Simulation summary

Compound	Symmetry	Case	Functional	Remark	Result
MgZr₂As₂	P4/mbm	-	DFT-r2SCAN	-	D(E) averaged from about 0.4 eV below to about 0.4 eV above EF 0.457 states/eV per atom
Co₈BC₃	C2/m	-	DFT-PBEsol	doubtful: it relaxed to a cell whose proportions differ from the given one's by over 8%	D(E) averaged from about 0.4 eV below to about 0.4 eV above EF 1.093 states/eV per atom; spin polarisation in the vicinity of the Fermi level -7.27 %; polycrystalline shear modulus in the Voigt-Reuss-Hill approximation 104.0 GPa; aggregate Young's modulus Y (VRH) 277.6 GPa; ω_max(Γ) of the simulation cell 782.3 1/cm; largest on-site spin moment 0.092 Bohr magnetons
WPt2	Immm	In substituting for Pt, 5.56% In	DFT-r2SCAN	-	D(E) averaged from about 0.4 eV below to about 0.4 eV above EF 0.511 states/eV per atom
Ni₄Cu₃Al	Pmm2	neutral antisite Ni on the Cu sublattice (site 2 of 3), supercell of 32 atoms	DFT-r2SCAN	-	D(E) averaged from about 0.4 eV below to about 0.4 eV above EF 0.817 states/eV per atom
Hg₄Ag₂Pd₃	Fmm2	-	DFT-r2SCAN	-	D(E) averaged from about 0.4 eV below to about 0.4 eV above EF 0.324 states/eV per atom; energy of mixing ΔE_mix (reference states: Hg₄Ag₅ and Hg₄Pd₅, both in space group I4/mmm) -22.09 meV atom⁻¹
ordered Hf₀.₅Zr₀.₅V₂	F4̄3m	-	r²SCAN+SOC	-	D(E) averaged from about 0.4 eV below to about 0.4 eV above EF 1.958 states/eV per atom
Rh₆NiAl₅	Cmmm	-	DFT-r2SCAN	-	D(E) averaged from about 0.4 eV below to about 0.4 eV above EF 0.321 states/eV per atom; spin polarisation in the vicinity of the Fermi level -40.88 %; largest on-site spin moment 1.037 Bohr magnetons
Cr₂NiB₂	P4/mbm	-	HISS	doubtful: the run may have ended in a false, metastable or unconverged electronic or spin state	D(E) averaged from about 0.4 eV below to about 0.4 eV above EF 0.244 states/eV per atom
Y₂Pt₃NiGe₄	C222	Ga replacing Ge (site 2 of 3), on 1 of 12 sublattice sites	BLYP	-	D(E) averaged from about 0.4 eV below to about 0.4 eV above EF 0.543 states/eV per atom
Sc3AsS2	C2/m	-	HISS	-	D(E) averaged from about 0.4 eV below to about 0.4 eV above EF 0.344 states/eV per atom
Fe₁₁Ni₂Co₂Pt	Pmmm	long dopant–dopant distance	DFT-PBEsol	-	D(E) averaged from about 0.4 eV below to about 0.4 eV above EF 0.948 states/eV per atom; spin polarisation in the vicinity of the Fermi level -49.02 %; total spin magnetic moment of the cell 34.48 Bohr magnetons; largest on-site spin moment 2.733 Bohr magnetons
4H hexagonal perovskite BaCrO₃	-	neutral O-site vacancy (site 2 of 2), supercell of 40 atoms	DFT-r2SCAN	not the ground state	D(E) averaged from about 0.4 eV below to about 0.4 eV above EF 0.410 states/eV per atom; spin polarisation in the vicinity of the Fermi level 100 %; total spin magnetic moment of the cell 18 Bohr magnetons; largest on-site spin moment 2.365 Bohr magnetons
NiSeS	-	two-dimensional (2D) nanosheet	DFT-PBEsol	-	D(E) averaged from about 0.4 eV below to about 0.4 eV above EF 0.476 states/eV per atom
Pd₅AuIn₆	P2/m	-	DFT-r2SCAN	-	D(E) averaged from about 0.4 eV below to about 0.4 eV above EF 0.282 states/eV per atom
Sc₂Zn₃Si	Fmmm	-	r²SCAN+D3(BJ)-ATM	-	D(E) averaged from about 0.4 eV below to about 0.4 eV above EF 0.515 states/eV per atom
MgZnFe₂Pd₁₂	I4/mmm	-	DFT-PBEsol	-	D(E) averaged from about 0.4 eV below to about 0.4 eV above EF 0.874 states/eV per atom; spin polarisation in the vicinity of the Fermi level -12.68 %; largest on-site spin moment 3.182 Bohr magnetons; energy of mixing ΔE_mix (reference states: MgFePd₆ and ZnFePd₆, both in space group P4/mmm) 1.285 meV atom⁻¹
Sc₂RhZn	Fm3̄m	-	DFT-PBEsol	-	D(E) averaged from about 0.4 eV below to about 0.4 eV above EF 0.631 states/eV per atom
Mg₄IrRhSn₂	P6̄m2	neutral antisite Rh on the Mg sublattice (next to 1 Ir, 4 Mg, 3 Rh and 3 Sn), supercell of 32 atoms	DFT-HSE06	-	D(E) averaged from about 0.4 eV below to about 0.4 eV above EF 0.349 states/eV per atom
Ru₂PtGa₃	P4/mmm	neutral antisite Ga on the Ru sublattice, supercell of 24 atoms	HISS	-	D(E) averaged from about 0.4 eV below to about 0.4 eV above EF 0.180 states/eV per atom
YCo4Ni8	C2/m	-	DFT-r2SCAN	-	D(E) averaged from about 0.4 eV below to about 0.4 eV above EF 0.953 states/eV per atom; spin polarisation in the vicinity of the Fermi level -66.57 %; largest on-site spin moment 1.742 Bohr magnetons
PdPt₁₉Al₁₂	Cm	-	DFT-PBEsol	-	D(E) averaged from about 0.4 eV below to about 0.4 eV above EF 0.292 states/eV per atom
corundum-type Ti2O3	R-3c	-	rSCAN	-	D(E) averaged from about 0.4 eV below to about 0.4 eV above EF 0.553 states/eV per atom
YSc2Al	P4mm	In substituting for Al, 1 in 8	r²SCAN+rVV10	-	D(E) averaged from about 0.4 eV below to about 0.4 eV above EF 1.126 states/eV per atom
Zr₃W₃Al₂C₄	P3̄m1	Hf replacing Zr (6-fold site), on 1 of 12 sublattice sites	r²SCAN+SOC	-	D(E) averaged from about 0.4 eV below to about 0.4 eV above EF 0.351 states/eV per atom